First-principles data

compound	symmetry	system	theory	remark	result
Ge2SiN4	Pm, No. 6	In_Ge defect (site 3 of 4), site fraction 1/12	PBE	doubtful: the moment doesn't fit the electron count, so bands are partly filled on this k-mesh	net spin magnetization integrated over the cell 0.714 μB; max. atomic spin moment ms 0.149 μB
BaGa4Sn	P3m1, No. 156	-	r²SCAN	doubtful	mixing enthalpy with respect to P6/mmm BaSn5 and P6/mmm BaGa5 23.61 meV atom⁻¹